cubic AgCuSn (space group F-43m, cubic), (110) slab, 4.3 Å thick film
functional: optB86b-vdW
remark: doubtful: it includes the strain energy of another functional's geometry
γ_surf: 1.0 J m-2

BaAlSnH (space group P3m1), (11-20) surface, 6.9 Å film
functional: PBEsol
γ_surf: 0.8 J m-2